DFT results

## orthorhombic Sc3AsS2 [Immm, No. 71]
RPBE results
DFT-RPBE adsorption energy E_ads of N: 0.69 eV

## tetragonal Mg3Ag2Hg [P4/mmm, No. 123]
r2SCAN+rVV10 results
bulk modulus B_0: 70 GPa